In₆WO₁₂ [#148] was studied in DD-r²SCANH with spin-orbit coupling, where its smallest vertical gap relative to the band gap Eg, both from DD-r2SCANH equals 0.00 eV. Within DD-r²SCANH with spin-orbit coupling, Ag(SO₂)(AsF₆) [#14] is found to have a smallest vertical gap relative to the band gap Eg, both from DD-r2SCANH of 0.00 eV. Within DD-r²SCANH with spin-orbit coupling, NaTlO₂ [#166] is found to have a smallest vertical gap relative to the band gap Eg, both from DD-r2SCANH of 0.12 eV. Within DD-r²SCANH with spin-orbit coupling, Cu₂GeTeS₂ [#44] is found to have a smallest vertical gap relative to the band gap Eg, both from DD-r2SCANH of 0.16 eV.